- CH2* → CH* + H* on Ir(111) at a CH precoverage of 7.8 nm⁻², cell cross-section 1.03 nm^2: RPBE//rev-vdW-DF2 (remark: not checked against measurements) ΔE of reaction with adsorbates at infinite separation -0.15 eV
- clean Ru(0001), reaction [C4H7O]* + Ru(dmbd)(CO)3 → [C4H7O]Ru(dmbd)(CO)2* + CO (Ru(dmbd)(CO)3 = tricarbonyl(2,3-dimethylbutadiene)ruthenium) at a full inhibitor layer of butanal (bound by butanal → C4H7O* + ½ H2; 3.8 per nm²), less one molecule per cell,, simulation cell cross-section 1.57 nm²: rev-vdW-DF2//r²SCAN+rVV10 (remark: not checked against measurements) overall energy change of reaction from isolated reactants to isolated products -0.54 eV